Task: estimate the PBEsol ΔSCF on r²SCAN geometries result for a S-for-O substitution in InGaZnO4 (IGZO) (P2/m, no. 10) (Ga and Zn ordered in rows, charge 0, on the O site with 1 Ga at 1.94 Å and 3 In at 2.21 to 2.23 Å, atom: In with 5 O at 2.13 to 2.26 Å and 1 S at 2.46 Å, 2.5 Å from the defect) (remark: such values missed their lab check, which had only other elements).
Answer: In 3d core-level shift relative to the same site in the perfect crystal -0.01 eV and In 3d core-level shift with respect to the site-averaged pristine bulk value 0.01 eV

Q: What does binary-encounter-Bethe (BEB) theory on Hartree-Fock orbitals with an ωB97M-V threshold give for gaseous Si(SiMe3)F3 (name: trifluoro(trimethylsilyl)silane) (remark: not checked against measurements)?
A: The total EI cross section (100 eV) is 15.8 Å², the total EI cross section (200 eV) is 13.1 Å², the total EI cross section (500 eV) is 7.96 Å² and the total EI cross section (1000 eV) is 4.91 Å².

Task: estimate the r²SCAN with HSE06 band edges result for Rh on Al's site in zinc-blende AlAs (F-43m).
Answer: most positive stable charge state 2 e and lowest value of q among the stable charge states -1 e

Q: What does PBE0-D3(BJ)//ωB97X-D3(BJ) give for the Si(CF3)⁺ (rearranged) + H + 2e⁻ channel in the electron ionization of gas-phase SiH(CF3) (remark: not checked against measurements)?
A: The thermodynamic threshold energy at 0 K is 9.88 eV.

Q: What does RPBE-D3//r²SCAN+rVV10 give for Co(CO)3(NO)(ads) on a-HfO2, OH site density 6.7 /nm² (coverage 0.84 per nm², intact) (remark: not checked against measurements; one small patch, and a learned potential made the glass)?
A: The E_ads (negative for stable adsorption) is -0.59 eV.

Task: estimate the r²SCAN + transition-state theory result for interstitial hydrogen in amorphous indium zinc oxide (In:Zn = 1:3) (mean over samples) (remark: a learned potential made the glass; the activation energy is too high, to judge by measurements).
Answer: log₁₀ D_q (cm² s⁻¹), q = +1, at 100 °C -18.7, log₁₀ D_q (cm² s⁻¹), q = +1, at 200 °C -15.0, log₁₀ D_q (cm² s⁻¹), q = +1, at 300 °C -12.5 and log₁₀ D_q (cm² s⁻¹), q = +1, at 400 °C -10.8

Task: estimate the rev-vdW-DF2 result for Ni(CH2CHCH2)(CH2CHCH)(ads) → Ni(CH2CHCH2)(ads) + CH2CHCH(ads) on mixed-terminated (Ni/Si) NiSi(111) (remark: this method missed its lab check).
Answer: activation energy (E_a) relative to the adsorbed reactant state 0.04 eV

Q: What does scalar-relativistic ωB97M-V give for the isolated neutral B–Cl diatomic system (lowest electronic state found, head-on collision, by centre-of-mass energy) (remark: not checked against measurements)?
A: The r_min(E = 1000 eV) is 0.2894 Å and the r_min(E = 3000 eV) is 0.1617 Å.

Q: What does LAK on r²SCAN geometries give for an O atom (bonded to 4 Zn; 2.82 Å from the defect) at an O vacancy (charge 0; the missing O was bonded to 1 In, 1 Ga and 2 Zn; nearest metals Ga at 1.6 Å, Zn at 1.7 Å, In at 2.4 Å, Zn at 2.6 Å and Zn at 3.3 Å) in amorphous In-Ga-Zn oxide (In:Ga:Zn = 1:1:4) (remark: such values missed their lab check; a learned potential made the glass)?
A: The C_Q(¹⁷O) is -2.60 MHz.

Task: estimate the HISS result for an O vacancy paired with a S-for-O substitution in α-quartz silica (P3_221, no. 154) (net spin 1 μB at charge +1 and 0 μB at charge 0, in a metastable form at charge +1) (remark: one charge is never the lowest (negative U)).
Answer: generalized coordinate change ΔQ, charge states +1/0 1.92 amu^½ Å and maximum ionic displacement between the +1 and 0 charge states 0.13 Å

Task: estimate the binary-encounter-Bethe (BEB) theory on Hartree-Fock orbitals with an ωB97M-V threshold result for gaseous TeMe(NCO) (name: (isocyanato)(methyl)tellurium) (remark: not checked against measurements).
Answer: electron-impact ionisation rate coefficient for Maxwellian electrons at kT = 2 eV 5.8e-16 m³/s, electron-impact ionisation rate coefficient for Maxwellian electrons at kT = 3 eV 3.5e-15 m³/s, electron-impact ionisation rate coefficient for Maxwellian electrons at kT = 5 eV 1.9e-14 m³/s and electron-impact ionisation rate coefficient for Maxwellian electrons at kT = 10 eV 8.6e-14 m³/s

Task: estimate the B3LYP-D4/C-PCM with 12 explicit outer waters result for aqueous [Pt(OH)6]²⁻ (octahedral, singlet).
Answer: Pt–O(H) bond length (avg.) 2.027 Å, mean number of H-bonds donated by the solute to the outer waters 6 and average number of solute–outer water hydrogen bonds with the solute as acceptor 11.3

Q: What does transition-state theory on rev-vdW-DF2//r²SCAN+rVV10 give for H2 adsorbed on a full inhibitor layer of butylphosphonic acid (bound by BuPO3H2 → PC4H10O3* + ½ H2; 5.4 per nm²) on bare Cu(111) (1.48 nm² cell) (remark: r2SCAN+rVV10 missed its lab check on layers' densities and losses; includes a rearrangement of the surface)?
A: The log10(k_des/s⁻¹) for molecular desorption at 150 °C is 11.9, the log10(k_des/s⁻¹) for molecular desorption at 250 °C is 11.8, the log10(k_des/s⁻¹) for molecular desorption at 350 °C is 11.7 and the log10(k_des/s⁻¹) for molecular desorption at 450 °C is 11.6.

Task: estimate the r2SCAN meta-GGA result for a N vacancy paired with an In-for-Ga substitution in hexagonal gallium nitride (net spin 0 μB at charge +1 and 1 μB at charge 0) (remark: one charge would lose its carrier to a band; such barriers missed their lab check, and real ones can be far lower).
Answer: electron capture barrier E_b (classical, CCD, initial charge state q = +1) 0.17 eV and classical barrier for hole capture at charge state 0 (configuration-coordinate diagram) 1.43 eV

Task: estimate the RPBE result for adsorbed Ni cluster of size n = 6 on W(110) (lowest form found, unreacted with the surface) (remark: the same calculation in r2SCAN+rVV10 missed its lab check).
Answer: per-atom dissociation energy of the supported cluster into isolated adatoms 0.17 eV, adatom detachment energy (one atom, final state an isolated adatom) 0.16 eV, excess energy per atom relative to the bulk metal -0.35 eV, binding energy per atom relative to free atoms (positive = bound) 4.48 eV, splitting energy into 4-atom + 2-atom adsorbed clusters 0.22 eV and splitting energy into 3-atom + 3-atom adsorbed clusters 0.23 eV

Task: estimate the r²SCAN on HSE06 geometries result for a Hf-for-Al substitution in corundum (alumina) (charge 0, spin 1/2, about C3 symmetry, nucleus: O with 3 Al at 1.83 to 1.96 Å and 1 Hf at 2.03 Å, 2.03 Å from the atom with the most spin, mean of 3 alike) (remark: in a test radical the isotropic part was over 25% off the all-electron value).
Answer: isotropic ¹⁷O HFCC -1.88 MHz and anisotropic part b of the ¹⁷O hyperfine interaction (A∥ = a_iso + 2b) -3.22 MHz